Calculated properties

According to r2SCAN meta-GGA, the (11-20) surface of MgAgCl3 (R-3) (6.5 Å film) has a mean distance to the nearest neighbour of 2.451 Å, a distance between the film's outermost nuclei of 6.068 Å and a shortest distance between two atoms of 2.394 Å.
According to DFT (PBEsol), the (010) surface of Cd5S2Se2Te (Cm) (6.4 Å film) has an electron affinity of 4.06 eV.
According to DFT (PBEsol), a neutral O interstitial defect (O(i)) in Ti4Co7Ge6 (Im-3m, No. 229) (supercell size: 34 atoms) (remark: doubtful: the average over energy may be far from the value at the Fermi level itself, and can even change the other way) has a density of states within about 0.4 eV of the Fermi level of 0.741 states/eV per atom.
According to r2SCAN meta-GGA, CsTaCl6 (C2/m, No. 12) has a calculated band gap of 3.13 eV.
At the r2SCAN meta-GGA level, Mg3ZnW4O16 (C2) shows an electron effective mass of 2.07 electron masses.
At the r2SCAN meta-GGA level, Y4ScCu5 (P4/mmm, No. 123) shows a formation energy of -0.24 eV per atom.
According to HSE06 hybrid DFT, the (010) surface of NbMo4 (Fmmm) (6.7 Å film) has a density of states within about 0.2 eV of the Fermi level of 0.698 states/eV per atom.
According to SevenNet-l3i5 (machine-learned potential), Ta5Fe (P4/mmm, No. 123) has an elastic constant C44 of 29.23 GPa, a Poisson's ratio (Hill average) of 0.435, a longitudinal speed of sound in a polycrystal of 4.079 km/s, a transverse speed of sound in a polycrystal of 1.387 km/s and an elastic Debye temperature of 182.8 K.